Mg on the Sc sublattice at the Σ5 (210)[001] symmetric tilt GB of Cu3Au-type Al3Sc, one solute atom per 1.12 nm² by DFT (PBEsol) (remark: not checked against measurements) → Rice-Wang change in the work of separation per solute atom (negative if embrittling) (solute at its most stable site on either fracture surface) -0.57 eV
monoclinic HfO2 (P21/c), Li on Hf's site, net spin 0 μB at charge -1 and 1 μB at charge -2, in a metastable form at charge -2 by DFT (r2SCAN) (remark: one charge is never the lowest (negative U); such values missed their lab check) → relaxation energy (charge -2, from the geometry of charge -1) 3.82 eV
CH3C(C)NC on Al/Co-terminated CoAl(110) by rev-vdW-DF2 (remark: the program warned about an electronic state) → shortest bond from adsorbate C to surface Co 1.85 Å, shortest bond from adsorbate C to surface Al 2.29 Å, longest C-N bond length within the adsorbate 1.38 Å, longest C-C bond length within the adsorbate 1.49 Å, C-H bond length within the adsorbate 1.10 Å
gas-phase dissociation GeMe3(OiPr)⁺ → GeMe2(OiPr) + CH3⁺ by ωB97M-V//ωB97X-D3(BJ) (remark: not checked against measurements) → dissociation energy at 0 K 4.48 eV
clean Mo(110) surface, C atom (bonded to 3 H and C) of intact adsorbed BuSH, coverage 0.89 per nm² by r²SCAN+rVV10 (remark: at best metastable, as a reacted form is lower) → bond length C-H 1.09 Å, bond length C-C 1.52 Å, height above the adsorbate-free surface's top heavy atom 4.3 Å
aqueous ligand substitution [TaO(OH)4(H2O)]⁻ + HF → [TaF(OH)5]⁻ + H2O by LC-ωPBE-D3(BJ)/SMD//B3LYP-D4 with no outer waters (remark: not checked against measurements, and ωB97M-V/SMD's mean absolute error on binding constants is 8.1 log units) → log10 of the equilibrium constant at 25 °C 12.7
Br adsorbed on clean Ir(111), coverage 1.3 nm⁻², 0.76 nm² cell by rev-vdW-DF2//r²SCAN+rVV10 (remark: r2SCAN+rVV10 missed its lab check on level shifts) → work function 5.29 eV, change in work function from the unmodified surface -0.47 eV
a-In–Ga–Zn–O with cation ratio In:Ga:Zn = 2:2:1, O atom (bonded to 2 Ga and 1 Zn at 1.82 to 2.04 Å), defect-free, quenched sample 4 by HSE06 on r²SCAN geometries (remark: such values missed their lab check; a learned potential made the glass) → quadrupole coupling C_Q of ¹⁷O 6.34 MHz